Calculated properties

compound; symmetry; method; imaginary part of the dielectric constant due to interband transitions at 3 eV; imaginary part of the dielectric constant due to interband transitions at 5 eV
Mg2PtZn; Pmmn; DFT-r2SCAN; 5.5; 4.3